Computed values

vdW-DF3-opt1 run on Ga3Al3NAs5 in Pm, no. 6, V_As^{0} defect (site 4 of 5), pure-element reservoirs, 24-atom supercell (remark: doubtful: it includes the strain energy of another functional's geometry) finished: defect formation energy = 2.46 eV
v2-sregTM run on LaMn2BSi2 in P4/mmm finished: density of states N(E) averaged over approximately EF ± 0.4 eV = 0.475 states/eV per atom, degree of spin polarisation around EF = -6.41 %, largest single-site spin moment (m_max) = 1.096 μ_B
HSE06 run on MgLa2Zn3Al4 in P-4m2, no. 115, Mg_La^{0} defect, pure-element reservoirs, 30-atom supercell (remark: doubtful: it includes the strain energy of another functional's geometry) finished: defect formation energy = 3.11 eV
HSE12 run on Ca3Ir2Ge4 in C2/m, no. 12, Mn_Ir defect, 1 out of 8 finished: density of states N(E) averaged over approximately EF ± 0.4 eV = 0.304 states/eV per atom, degree of spin polarisation around EF = -1.00 %, total magnetization of the cell = 3.78 μ_B, largest single-site spin moment (m_max) = 3.943 μ_B